First-principles data

Task: estimate the r2SCAN+rVV10 on rescaled r2SCAN geometries result for Br bound to the Co vacancy in cubic AlCo in Pm-3m (Br coordination: 8 Al + 6 Co) (remark: not checked against measurements; run without spin, though r2SCAN would give the crystal moments; the small cell strains the interstitial, raising its energy).
Answer: binding energy of interstitial Br to the vacancy (positive if they attract, without zero-point energy) 5.51 eV and binding energy of interstitial Br to the vacancy (positive if they attract, with zero-point energy from r2SCAN) 5.53 eV

Task: estimate the RPBE on rescaled r2SCAN geometries result for Br bound to the N vacancy in hexagonal TaN in P-62m (Br coordination: 5 Ta + 6 N) (remark: not checked against measurements; the small cell strains the interstitial, raising its energy).
Answer: binding energy of interstitial Br to the vacancy (positive if they attract, without zero-point energy) 3.24 eV and binding energy of interstitial Br to the vacancy (positive if they attract, with zero-point energy from r2SCAN) 3.24 eV